Computed values

compound	symmetry	theory	remark	energy relative to the composition-weighted average of SnTe and CaTe in their Fm-3m forms [meV/atom]
tetragonal CaSnTe₂	P4/mmm, #123	PBEsol	doubtful	21.41
CaSn3Te4	Pm-3m	LDA	doubtful	12.76